Compound	Symmetry	Functional	Remark	ω$_{max}$(Γ) [cm⁻¹]
Cd$_2$Li$_2$KRbTe$_4$	C222	r²SCAN	without LO-TO splitting	301
AlPd$_2$Ti	P6$_3$/mmc	PET-OMAD-S (machine-learned potential)	without LO-TO splitting	345
Ga$_2$Ni$_2$PtIrTi$_2$	P-4m2	PET-OMat-S (machine-learned potential)	without LO-TO splitting	289
GaPtMo	Cmmm	GGA-PBEsol	without LO-TO splitting	273
In$_3$Pd$_4$Hf	R-3m	PET-OMAD-S (machine-learned potential)	without LO-TO splitting	155
Zn$_7$S$_5$SeTe	R3m	MACE-MPA-0 (machine-learned potential)	without LO-TO splitting	261
TaCuLi₂S₄	Pc	PET-MAD-S 1.6 (machine-learned potential)	without LO-TO splitting	425
Mn$_3$Cr	Pm-3m	MACE-MPA-0 (machine-learned potential)	without LO-TO splitting	138